DFT results

At the r2SCAN+U+rVV10 level, CdI2-type TiCl2 shows an effective hole mass parallel to the ab plane of 5.9 m₀.
At the r2SCAN level, TlP5 (space group Pmc21, orthorhombic) shows a hole eff. mass (a direction) of 1.0 m₀, a b-axis hole effective mass of 1.3 m₀ and a hole effective mass along the c axis of 3.0 m₀.
According to r2SCAN+U, Na2FeO4 (space group Cmcm, orthorhombic) has a hole eff. mass (a direction) of 2.8 m₀, a b-axis hole effective mass of 5.5 m₀ and a hole effective mass along the c axis of 14 m₀.
At the r2SCAN+rVV10 level, C9H20N4 (space group Cmc21, orthorhombic) shows a hole effective mass along the c axis of 22 m₀.